Calculations on interstitial O in amorphous In-Ga-Zn oxide (In:Ga:Zn = 2:1:3) (at a site where it rests at charge 0 as a peroxide ion, with O bonded to In at 2.15 Å, In at 2.27 Å, and O bonded to Zn at 1.93 Å, Zn at 2.07 Å, Fermi level at the conduction band minimum, against ½O2) with HSE (remark: a learned potential made the glass; not checked against measurements, and a related check on crystals missed; one site in one model) yield an E_form, charge state 0 of 0.64 eV and an E_form, charge state -2 of -0.43 eV. With rev-vdW-DF2, we obtain for CH2C(C)CH on O/Ru(0001) at an O precoverage of 3.9 atoms/nm² (1.02 nm² cell) (remark: this method missed its lab check on clean surfaces) a formation energy ΔEf with respect to gaseous CH4 and H2 of 4.65 eV and an adsorption energy relative to that on the clean surface (positive = destabilized) of 0.74 eV. Calculations on CHC/CoSi(100) with mixed Co/Si termination with rev-vdW-DF2 (remark: this method missed its lab check) yield a formation energy ΔEf with respect to gaseous CH4 and H2 of 3.26 eV. With optB88-vdW//rev-vdW-DF2, we obtain for Rh(C2H5)Cl2/RhAl(110) with mixed Al/Rh termination (remark: the same calculation in rev-vdW-DF2 missed its lab check) an E_f (vs. Rh(s), CH4(g), HCl(g), H2(g)) of -0.45 eV. With HSE06 (relaxed in HSE06), we obtain for a single F-for-O substitution in an amorphous InGaZnO4 model obtained by cooling at 270 K ps⁻¹ (at an O site originally bonded to Ga at 1.84 Å, Zn at 1.98 Å, Zn at 2.15 Å, In at 2.20 Å, Fermi level at the conduction band minimum, against ½F2 and ½O2) (remark: a learned potential made the glass; not checked against measurements; one site in one model) an E_form, charge state -1 of 0.41 eV. With HSE, we obtain for oxygen vacancy near the a-SiO2/a-InGaZnO4 interface (model 2) (5.5 Å into the amorphous InGaZnO4 from interface 2, at a site bonded to 3 Ga + 1 In, Fermi level at the VBM of amorphous InGaZnO4, against O2 molecules) (remark: one site in one model; not converged with the cell's size; a lower structure may be missing; not checked against measurements) an E_form(q = +2) of -2.61 eV. Calculations on CCHCH2CCCH2CHC adsorbed on Rh(211) with r2SCAN+rVV10//rev-vdW-DF2 (remark: the same calculation in rev-vdW-DF2 missed its lab check; the slab's lower magnetic state isn't used) yield a formation energy ΔEf with respect to gaseous CH4 and H2 of 7.93 eV. With RPBE//rev-vdW-DF2, we obtain for CHCHCHCHCCC on the (110) surface of molybdenum (remark: the same calculation in rev-vdW-DF2 missed its lab check) a formation energy ΔEf with respect to gaseous CH4 and H2 of 8.06 eV. Calculations on V_O defect in the interface region of a-Al2O3 on a-InGa3Zn2O8 (2.4 Å into the amorphous InGa3Zn2O8 from interface 1, at a site bonded to 2 Ga + 2 Zn, Fermi level at the VBM of amorphous InGa3Zn2O8, against O2 molecules) with HSE (remark: one site in one model; includes a wider rearrangement of the stack; not converged with the cell's size; not checked against measurements) yield an E_form(q = +1) of 1.36 eV and an E_form(q = 0) of 3.72 eV. Calculations on oxygen vacancy (V_O) in the vicinity of the Al2O3/GaN(0001) interface (1.1 Å into the amorphous Al2O3 from interface 1, the Ga face, (0001), of GaN against Al2O3, at a site bonded to 2 Al + 1 Ga, Fermi level at the VBM of GaN, against O2 molecules) with HISS (remark: one site in one model; not checked against measurements) yield an E_form(q = 0) of 6.21 eV. Calculations on SiCl adsorbed on Si-terminated C54-TiSi2(111) with RPBE//rev-vdW-DF2 (remark: the same calculation in rev-vdW-DF2 missed its lab check) yield a formation energy relative to SiH4(g), HCl(g) and H2(g) of -0.46 eV. Calculations on MoHCp adsorbed on Si-terminated hexagonal MoSi2(10-11) with optB88-vdW//rev-vdW-DF2 (remark: the same calculation in rev-vdW-DF2 missed its lab check) yield an energy of formation from Mo(s), CH4(g) and H2(g) of 3.86 eV. With HISS, we obtain for interstitial F in amorphous In-Zn oxide (In:Zn = 1:3) (at a site where it rests at charge -1 as a fluoride ion, with F bonded to Zn at 2.03 Å, Zn at 2.07 Å, Fermi level at the conduction band minimum, against ½F2) (remark: a learned potential made the glass; not checked against measurements; one site in one model) an E_form, charge state -1 of -3.31 eV. With optB88-vdW//rev-vdW-DF2, we obtain for CCH2CHC on the (211) surface of iridium (remark: the same calculation in rev-vdW-DF2 missed its lab check) a formation energy ΔEf with respect to gaseous CH4 and H2 of 3.36 eV. With HSE06 (relaxed in HSE06), we obtain for interstitial H in amorphous In-Ga-Zn oxide (In:Ga:Zn = 4:1:1) (mean over sites, Fermi level at the conduction band minimum, against ½H2) (remark: a learned potential made the glass; not checked against measurements; some of its traps are shallow in r2SCAN, and may ionise in a larger cell) an E_form, charge state -1 of 0.77 eV. Calculations on interstitial H near the interface of SiO2 on Si0.75Ge0.25(001) strained to Si (5.6 Å into the amorphous SiO2 from interface 1, bonded to 1 O at charge +1, bonded to 1 Si at charge -1, Fermi level at the VBM of Si0.75Ge0.25, against H2 molecules) with HISS (remark: one site in one model; its depth differs with its charge; not checked against measurements) yield an E_form(q = -1) of 2.84 eV. Calculations on Ta(NH2)I5_ad on N-term. ε-TaN(10-11) with rev-vdW-DF2 (remark: this method missed its lab check; some starts fell apart, so it may be short-lived) yield an E_f (vs. Ta(s), HI(g), NH3(g), H2(g)) of -7.90 eV. With HSE, we obtain for nitrogen substituting for oxygen in amorphous indium gallium oxide with In:Ga = 2:1 (mean over sites, Fermi level at the conduction band minimum, against ½N2 and ½O2) (remark: a learned potential made the glass; not checked against measurements, and a related check on crystals missed; a single hole may be bound too weakly) an E_form, charge state 0 of 4.69 eV. With rev-vdW-DF2, we obtain for SiH2SiH2 adsorbed on Ru/Si-terminated CsCl-type RuSi(110) (remark: this method missed its lab check; a bond is so stretched that an adsorbate may be little more than its pieces) a formation energy ΔEf with respect to gaseous SiH4 and H2 of -1.92 eV. Calculations on chlorine interstitial defect in amorphous In-Ga-Zn oxide of metal composition In:Ga:Zn = 1:3:2 (at a site where it rests at charge -1 as a chloride ion, with Cl bonded to Ga at 2.42 Å, In at 2.70 Å, Zn at 2.78 Å, Fermi level at the conduction band minimum, against ½Cl2) with r²SCAN (remark: a learned potential made the glass; not checked against measurements; one site in one model) yield an E_form, charge state -1 of -1.03 eV. Calculations on fluorine substituting for oxygen in amorphous indium gallium oxide with In:Ga = 1:5 (at an O site originally bonded to Ga at 1.83 Å, Ga at 1.85 Å, In at 2.13 Å, Fermi level at the conduction band minimum, against ½F2 and ½O2) with HISS (remark: a learned potential made the glass; not checked against measurements; one site in one model) yield an E_form, charge state +1 of 0.80 eV. Calculations on cyclo-CCCH2CH2CH(O)CH_ads at the W(110) surface with r2SCAN+rVV10//rev-vdW-DF2 (remark: the same calculation in rev-vdW-DF2 missed its lab check) yield a formation energy relative to H2O(g), CH4(g) and H2(g) of 3.76 eV. Calculations on an N vacancy near the Si3N4/GaN interface, polar faces of GaN (4.0 Å into the amorphous Si3N4 from interface 2, the N face, (000-1), of GaN against Si3N4, at a site bonded to 3 Si, Fermi level at the VBM of GaN, against N2 molecules) with HSE (remark: one site in one model; the defect moves or rebonds away from this site; not checked against measurements) yield an E_form(q = -1) of 5.47 eV. Calculations on nitrogen substituting for oxygen in amorphous gallium zinc oxide with Ga:Zn = 1:5 (at an O site originally bonded to Ga at 1.80 Å, Ga at 1.82 Å, Zn at 1.96 Å, Fermi level at the conduction band minimum, against ½N2 and ½O2) with HISS (remark: a learned potential made the glass; not checked against measurements, and a related check on crystals missed; one site in one model; includes a lasting rearrangement of the glass) yield an E_form, charge state +1 of 7.02 eV.